Compound & Space group & System & Functional & Remark & Principal ¹⁸³W hyperfine value (smallest in size) [MHz] & Principal ¹⁸³W hyperfine value (middle in size) [MHz] & Principal ¹⁸³W hyperfine value (largest in size) [MHz] \\
\hline
wurtzite AlN & P63mc & W on Al's site, charge +2, spin 1/2, about Cs symmetry, nucleus: W with 4 N at 1.90 to 1.96 Å, part of the defect and with the most spin & HSE06 & transition-metal guests' couplings missed their lab check; much of the isotropic part may be the PAW potential's error; the PAW potential made test molecules' isotropic parts too large; the orbital term is left out, and may be large; the isotropic part lacks core polarization; in a test radical the isotropic part was over 25% off the all-electron value & -77.6 & -135 & -183 \\